Calculations on H at the coincidence interface of Ir(111) with N-terminated WC-type TaN(0001) (most stable site, one solute atom per 1.02 nm², matched at 16:13 surface cells, rotated by 13.9°, TaN strained by 2.7% and 2.7%) with r2SCAN (remark: an idealized interface, with no sites tried inside the TaN) yield a solute-to-nearest-N distance for the H solute of 1.02 angstrom, a Bader partial charge of the H impurity atom of 0.40 e and a V_Voronoi of the H solute of 18.2 Å3.